| compound | symmetry | system | functional | remark | computed band-gap energy [eV] |
|---|---|---|---|---|---|
| GeBi2STe3 | - | sheet, +3% uniaxial strain in its plane, at right angles to a shortest lattice vector | LDA | doubtful: the k-points may have missed a band edge, or a crossing of bands | 0.17 |
| CuBiO2 | Immm | -1.5% biaxial strain in the (010) plane | vdW-DF-C09 | - | 0.45 |